{"compound": "TlAcOBr2", "space_group": "P4/nmm", "method": "r2SCAN+rVV10", "effective mass of electrons in the (001) plane [m_e]": 0.43, "electron effective mass along [001] [m_e]": 0.35}
{"compound": "monoclinic URb₂I₄Br₂", "space_group": "C2/m", "method": "r2SCAN+U", "hole effective mass at 9° from [101] [m_e]": 3.8, "hole effective mass at 28° from [101̄] [m_e]": 4.7, "hole effective mass along the b axis [m_e]": 5.6}
{"compound": "Bi12CrO20", "space_group": "I23", "method": "r2SCAN+U", "O 2p orbital occupancy per atom": 5.0, "occupied O 2p band centre relative to the VBM [eV]": -3.62}
{"compound": "tetragonal NbIrZnO₆", "space_group": "P4₂nm", "method": "r2SCAN meta-GGA", "magnitude of CQ(Nb) [MHz]": 52.9, "highest zero-field quadrupole resonance frequency of the Nb nuclei [MHz]": 8.50}